{"formula": "O-terminated TiN(111) with 1 ML O on the sites of the next N layer and H on 1/3 of the O atoms", "case": "tetraisopropoxohafnium adsorbed, 1.62 nm² supercell, gas pressure 10 Pa", "xc": "transition-state theory on r2SCAN+rVV10", "remark": "not checked against measurements", "log10 of the equilibrium fractional coverage by the intact molecule, ignoring reactions (250 °C)": 0.0}
{"formula": "clean (110) surface of tungsten", "case": "reaction Hf(NMe2)4 → C8H23HfN4* + H* (by C-H scission; Hf(NMe2)4 = tetrakis(dimethylamido)hafnium) at a full inhibitor layer of imidazole (bound by imidazole → C3H3N2* + ½ H2; 6.1 per nm²), less one molecule per cell,, in-plane cell area 1.48 nm²", "xc": "optB88-vdW//r2SCAN+rVV10", "remark": "not checked against measurements; the inhibitors move aside, over an unknown barrier", "transition-state energy (relative to the separated reactants) [eV]": 0.86, "activation barrier (from the adsorbed state) [eV]": 2.14, "shift of the transition-state energy by the inhibitor (inhibited less uninhibited surface, each at its best site) [eV]": 3.79}
{"formula": "a-HfO2 (6.7 OH/nm²)", "case": "reaction [C2H2N3]* + HfCp(NMe2)3 → NMe2* + [C2H2N3]Hf(C5H5)(NMe2)2* (HfCp(NMe2)3 = (cyclopentadienyl)tris(dimethylamido)hafnium) at a full inhibitor layer of 1,2,4-triazole (bound by triazole + OH* → C2H2N3* + H2O; 4.2 per nm²), less one molecule per cell,, 1.19 nm² supercell, gas pressure 10 Pa", "xc": "transition-state theory on HSE06-D3(BJ)//r2SCAN+rVV10", "remark": "not checked against measurements; an unconfirmed saddle; one patch of a glass that a learned potential made; with estimated vibrations", "log10 of the rate constant of the reaction from the adsorbed state in s⁻¹ (250 °C)": -5.1}
{"formula": "amorphous Al2O3 with 7.2 OH per nm², carrying the product of O-H* + RuCp2 → O-Ru(C5H5)* + CpH", "case": "H2 adsorbed, 1.11 nm² cell", "xc": "rev-vdW-DF2//r2SCAN+rVV10", "remark": "not checked against measurements; a bond of the adsorbed molecule is much longer than in the gas; one patch of a glass that a learned potential made; the slab has a lower form", "molecular adsorption energy (negative if bound) [eV]": -0.14}
{"formula": "bare Ru(0001)", "case": "reaction SiC2H5Cl2* → SiCH3Cl* + CH2* + Cl* at a full inhibitor layer of dichlorodimethylsilane (bound by SiMe2Cl2 → SiC2H5Cl2* + ½ H2; 2.5 per nm²), 1.57 nm² cell", "xc": "r2SCAN+rVV10", "remark": "this method missed its lab check on layers' densities and losses; other bonds change too; some of the layer's molecules broke further as it was packed; the products may lie far above their lowest places", "reaction energy (to the adsorbed products) [eV]": -1.34}
{"formula": "O-Ru(EtCp)*-modified a-SiO2 (4.1 OH per square nanometre), the chemisorbed product of O-H* + Ru(EtCp)(NC4H4) → O-Ru(EtCp)* + pyrrole", "case": "H2 adsorbed, in-plane cell area 1.45 nm²", "xc": "transition-state theory on optB88-vdW//r2SCAN+rVV10", "remark": "not checked against measurements; one patch of a glass that a learned potential made; the precursor's own reaction is doubtful; the slab has a lower form", "Arrhenius activation energy of molecular desorption (250 °C) [eV]": 0.25, "log10 of the rate constant of molecular desorption in s⁻¹ (150 °C)": 12.2, "log10 of the rate constant of molecular desorption in s⁻¹ (250 °C)": 12.8}
{"formula": "amorphous Si3N4 with surface densities of 4.3 NH2 and 4.3 NH per nm²", "case": "reaction N-[C6H12BO2]* + Hf(NMe2)4 → N-Hf(NMe2)3* + [C6H12BO2]NMe2 (Hf(NMe2)4 = tetrakis(dimethylamido)hafnium) at a full inhibitor layer of pinacolborane (bound by HBpin + H* → BC6H12O2* + H2; 1.7 per nm²), less one molecule per cell,, 1.16 nm² supercell, gas pressure 10 Pa", "xc": "transition-state theory on r2SCAN+rVV10", "remark": "not checked against measurements; crowded by its periodic images; its edge-sharing tetrahedra may be unusually reactive; one patch of a glass that a learned potential made; the slab has a lower form; with estimated vibrations", "log10 of the net rate per site in s⁻¹, ignoring competing reactions (150 °C)": -21.8, "log10 of the net rate per site in s⁻¹, ignoring competing reactions (250 °C)": -19.1, "log10 of the net rate per site in s⁻¹, ignoring competing reactions (350 °C)": -17.3}
{"formula": "bare Cu(111)", "case": "reaction HfCp(OMe)3 → Hf(C5H5)(OMe)2* + OMe* (HfCp(OMe)3 = (cyclopentadienyl)trimethoxohafnium) at a full inhibitor layer of acetylacetone (enol) (bound by Hacac → C5H7O2* + ½ H2; 2.7 per nm²), less one molecule per cell,, 1.48 nm² cell", "xc": "r2SCAN+rVV10", "remark": "the inhibitors move aside, over an unknown barrier", "reacting Hf-O distance at the transition state [Å]": 3.38, "reacting O-Cu distance at the transition state [Å]": 2.01}